polar orthorhombic Hf₀.₅Zr₀.₅O₂(001) thin film (space group Pca2_1) with nickel (001) top and bottom electrodes shorted together, 8 cation planes thick, ordered alloy, fcc Ni strained to fit the film, abrupt single-domain model, polarization counted from cubic fluorite, at the interface that the polarization points toward by r2SCAN+rVV10 (remark: not checked against measurements) → areal density of Zr(film)–Ni(electrode) contacts 20.8 per nm², shortest Zr(film)–Ni(electrode) distance 2.56 angstrom, avg. contact length, film Zr to electrode Ni 3.13 angstrom